| Crystal | Theory | Interfacial cleavage energy [J/m²] | Work of adhesion (limited to the metal's work of cohesion) [J/m²] | Wetting angle θ [degrees] | Interfacial separation [Å] |
|---|---|---|---|---|---|
| Ti(0001) on C-terminated Ti3AlC(111) | r2SCAN+rVV10 | 5.15 | 4.81 | 0 | 1.15 |